Simulation summary

r2SCAN+rVV10 gives the etch step (*Si)2(*SiH)Si(NH2) + H2O(g) → (*Si)2(*SiH)Si(OH) + NH3(g) (H2O replacing NH2) on Si(100)-(2×1) fully covered by NH2–Si–Si–H dimers, all oriented the same way within the row (computational cell spanning 1.18 nm² in the surface plane) (remark: its k-points omit Γ, so the gap may be too wide) a highest occupied level of the slab (before the step, relative to vacuum) of -4.54 eV, a lowest unoccupied level of the slab (before the step, relative to vacuum) of -3.02 eV, a highest occupied level of the slab (after the step, with any gaseous product gone, relative to vacuum) of -4.65 eV and a lowest unoccupied level of the slab (after the step, with any gaseous product gone, relative to vacuum) of -3.12 eV.
r2SCAN+rVV10 gives the etch step (*O)3TiF + HF(g) → (*O)2TiF2···*OH (HF adding across the Ti-O back bond; Ti in place of the reacting Si atom) on α-cristobalite SiO2(101) slab terminated by 4.9 single Si–OH groups per nm² of surface (computational cell spanning 1.63 nm² in the surface plane) a highest occupied level of the slab (before the step, relative to vacuum) of -8.26 eV, a lowest unoccupied level of the slab (before the step, relative to vacuum) of -3.30 eV and a change in the cell's outward dipole (at the transition state, from the surface before the step) of -0.17 e Å.